Computed values

Within PBEsol+SOC, Ni6InSb (space group P-6m2) (remark: doubtful: it includes the strain energy of another functional's geometry) is found to have an E_mix (ref. Ni3In and Ni3Sb, both P63/mmc) of -24.33 meV per atom.